{"formula": "CoAu3In3Sn", "sg": "Pmm2", "case": "AFM, alternating (010) planes", "xc": "optPBE-vdW", "remark": "doubtful: it includes the strain energy of another functional's geometry", "E − E(FM start) [meV per Co atom]": -2.72}
{"formula": "Co5Si", "sg": "Cmmm", "case": "treated as non-magnetic", "xc": "AM05", "remark": "doubtful: it includes the strain energy of another functional's geometry", "E − E(FM start) [meV per Co atom]": 26.75}